RPBE gives a single molybdenum adatom on Cu(111) whose surface layer is a quarter Al (remark: the same calculation in r2SCAN+rVV10 missed its lab check on metal adatoms; the added element's arrangement is assumed) an adsorption energy from the free atom (negative if bound) of -2.121 eV. r²SCAN+rVV10 predicts that a single Au adatom on Ru(0001), with a full layer of H in fcc hollows (remark: this method missed its lab check on metal adatoms) has an adsorption energy from the free atom (negative if bound) of -2.415 eV. PBEsol gives a single Mo adatom on W(1 ML, pseudomorphic)/Ta(110) (remark: the same calculation in r2SCAN+rVV10 missed its lab check on metal adatoms; the added element's arrangement is assumed) an adsorption energy from the free atom (negative if bound) of -6.200 eV. RPBE predicts that a single Mo adatom on Co(0001) under 3% of biaxial tension (remark: the same calculation in r2SCAN+rVV10 missed its lab check on metal adatoms; functionals disagree on its spin) has an adsorption energy from the free atom (negative if bound) of -3.482 eV.